- gas-phase reaction Pd(allyl)(hfac) → Pd(allyl) + hfac, hfac: hexafluoroacetylacetonato: a collision-limit estimate on r²SCAN-D4//PBE0-D3(BJ) (remark: not checked against measurements) log10 of an upper bound on the high-pressure rate constant in s⁻¹ (200 °C) -26.4, log10 of an upper bound on the high-pressure rate constant in s⁻¹ (300 °C) -18.0, log10 of an upper bound on the high-pressure rate constant in s⁻¹ (400 °C) -12.1